DFT results

amorphous Ta₂O₅ surface bearing 4.7 OH groups per nm², reaction C5H13O3Si* + H* → C5H14O3Si at a full inhibitor layer of trimethoxy(propyl)silane (bound by Si(nPr)(OMe)3 + H* → SiC5H13O2* + CH4O; 1.6 per nm²), 1.27 nm² cell
functional: r2SCAN+rVV10
remark: one patch of a glass that a learned potential made; other bonds change too; the slab has a lower form
QTAIM charge of the reacting Ta atom at the transition state: 3.07 e
QTAIM charge of the reacting H atom at the transition state: 0.64 e